{"formula": "monoclinic ZrO2", "sg": "P21/c", "case": "N on O's site next to interstitial H, charge +2, at a 3-fold site of O, C1 symmetry", "xc": "DFT-r2SCAN", "d(H···O) from the defect H to the closest acceptor it faces [angstrom]": 2.148, "length of the defect's N-H bond [angstrom]": 1.021, "total magnetic moment (spin contribution) [μB]": 0}
{"formula": "hydroxylated ZnO (wurtzite) (0001), 5.6 bridging OH/nm^2", "case": "reaction O-H* + WF6 → O-WF5* + HF (first ligand exchange), 1.08 nm² cell", "xc": "r²SCAN+rVV10", "remark": "this method missed its lab check on barriers; a higher saddle may lie on the way; the polar slab has an unscreened field", "apparent barrier referenced to separated reactants [eV]": -1.35, "activation energy of the reverse reaction starting from the adsorbed products [eV]": 1.16}
{"formula": "the gas-phase reaction Ge(iPr)Cl3 → GeHCl3 + propene", "xc": "transition-state theory on PBE0-D3(BJ)", "remark": "not checked against measurements", "lg(k∞/s⁻¹) at T = 200 °C": -25.9, "lg(k∞/s⁻¹) at T = 300 °C": -19.1, "lg(k∞/s⁻¹) at T = 400 °C": -14.2}
{"formula": "HfSiO4", "sg": "I41/amd", "case": "P on Si's site, net spin 0 μB at charge +1 and 1 μB at charge 0", "xc": "DD-r²SCAN + one-dimensional multiphonon theory with HSE06 coupling", "remark": "one charge is never the lowest (negative U); the carrier changes its orbital on the way; from an extrapolated curve; other routes probably dominate; such values missed their lab check badly, and real capture can be far faster", "direct multiphonon electron capture cross-section at 300 K, charge state +1 [cm²]": 4.4e-18}
{"formula": "α-cristobalite SiO2(101) with 4.9 single silanols per nm²", "case": "band of the rock of CH3 bonded to In (mixed with the motion of the slab's own bonds; 4 modes per cell) at the reacting site after the step O-H* + InMe3 → O-InMe2* + CH4, 1.6 nm² cell", "xc": "r²SCAN+rVV10", "remark": "the product may have lower forms; less sure, as it couples to atoms that were held", "relative contribution of the named vibration to the band [%]": 69}
{"formula": "H interstitial in amorphous In-Ga-Zn-O (In:Ga:Zn = 1:4:1)", "case": "charge -1, with H bonded to Ga at 1.63 Å, In at 2.03 Å, and 2.65 Å from the nearest O", "xc": "DFT-r2SCAN", "remark": "a learned potential made the glass; this method's wavenumbers just missed their lab check", "top harmonic frequency among the H vibrations [cm^-1]": 1680, "QB(H) [e]": -0.46}
{"formula": "Ru(0001) slab with an ordered (2×2) overlayer of O adatoms in threefold hcp positions (¼ monolayer)", "case": "surface Ru atom (bonded to H and 9 Ru; 1.2 Å below the adsorbate-free surface's top heavy atom; one of 2 alike) beside reacted AsH3 (split into As (on Ru) and 3 × H (on Ru)), coverage 0.99 per nm²", "xc": "r²SCAN+rVV10", "remark": "other products may be lower", "length of the Ru–H bond [angstrom]": 1.88, "Ru-Ru bond length (min) [angstrom]": 2.56, "longest Ru–Ru bond length [angstrom]": 2.72}
{"formula": "Si(100) 2×1 with both atoms of every dimer bearing one F", "case": "etch step (*Ge)2SiF2 → the surface without it + SiF2(g) (SiF2 leaving; once the site has reacted with 1 F2; Ge in place of three of the site's Si neighbours), 1.18 nm² cell", "xc": "HSE06-D3(BJ)//r²SCAN+rVV10 with a ωB97M-V cluster correction", "remark": "r2SCAN+rVV10 missed its lab check on barriers; a lower path may exist; no saddle was found", "activation barrier [eV]": 2.84, "overall activation barrier including product desorption (maximum energy increase from any state to a subsequent one) [eV]": 2.84}